PBEsol gives germanium-III (biaxially strained by -1.5% in the (001) plane) a lowest optical-branch frequency at the BZ center (negative for an imaginary mode) of 47.12 1/cm.

PET-OMAD-S (machine-learned potential) gives NaCl-type cesium bromide a bulk modulus K of 12 GPa. Experiment gives CsBr (CsCl structure, Pm-3m) a bulk modulus of 15.93 GPa (298 K, from single-crystal elastic constants).

r2SCAN gives Li2PbI4 (C2/m) a lowest optical-branch frequency at the BZ center (negative for an imaginary mode) of 27.58 1/cm, a ⟨ε_∞⟩ of 4.134 and a long-wavelength index of refraction (isotropic average) of 2.033.

MN12-L gives AlB2-type TaB2 (P6/mmm) a D(E) averaged from about 0.4 eV below to about 0.4 eV above E_F of 0.322 states/eV per atom.

EAM (force field) predicts that PtPdNi2 (Cmmm) has a mean atomic volume of 12.7 Å³ per atom.

LDA gives Ba4MgTe5 (R-3m) (remark: doubtful: it includes the strain energy of another functional's geometry) a ΔE_f of -1.62 eV per atom.

r2SCAN predicts that FrAlO2 (Fd-3m) has a bulk modulus K of 102 GPa.

PBEsol gives tetragonal FeMn4Ni4 (I4/mmm) (remark: not the ground state; doubtful) a ΔE_f of 0.00 eV per atom.

HSE06 gives In2Al2PAs3 (P3m1) (+1.2% biaxial strain in the (10-10) plane) a mean atomic volume of 25.3 Å³ per atom.

SCAN gives cubic Ni4N (tetranickel nitride) (Pm-3m) (remark: doubtful: the cells may be in different spin or electronic states, so their differences needn't come from the stated change) a magnetization M of 0.37 Bohr magnetons per atom.

GW (G0W0@HSE06) gives orthorhombic In2GaAlP4 (Pmm2) a computed band gap E_g of 2.25 eV. Experiment gives Al0.25Ga0.25In0.5P (alloy, F-43m) a band gap of 2.25 eV (disordered alloy, at direct-indirect crossover composition).

PBEsol gives orthorhombic Zr4PdAu (Cmmm) a bulk modulus K of 133 GPa.